DFT results

CaPbSr in Pnma, no. 62 (under +3.6% shear between [010] and [001]) was studied in LDA, where its strain energy equals 3.419 meV per atom and its shear stress equals 0.918 GPa.
Within SevenNet-0 (machine-learned potential), CdGa3 in Cmmm (+2% uniaxial strain along [010]) (remark: doubtful: it relaxed to a cell whose proportions differ from the given one's by over 8%) is found to have a strain energy of 0.011 meV per atom and a longitudinal stress in uniaxial tension (+) or compression (−) of 0.005 GPa.
ErKO2 in R-3m, no. 166 (uniaxial strain ∥ [0001]: -0.8%) was studied in PET-OMat-S (machine-learned potential), where its strain energy equals 0.447 meV per atom and its longitudinal stress in uniaxial tension (+) or compression (−) equals -1.103 GPa.
Within GFN1-xTB (tight binding), Al7P6Sb in Cm, no. 8 (uniaxial strain ∥ [010]: -0.75%) is found to have a strain energy of 0.376 meV per atom and a longitudinal stress in uniaxial tension (+) or compression (−) of -0.746 GPa.